First-principles data

Formula & Space group & Case & Functional & Third- to second-order force ratio F$_3$/F$_2$ in percent at classical thermal displacements & Four-phonon percentage of the total scattering rate of heat-carrying phonons & Percent of lattice heat conduction due to interband phonon tunneling \\
\hline
CsSbO$_2$ & No. 15 & for T = 300 K & DFT (r2SCAN) & 19 & 24 & 10 \\
PbNi(SeO3)2 & Cmc21 & at 300 K & r2SCAN+U & 15 & 20 & 24 \\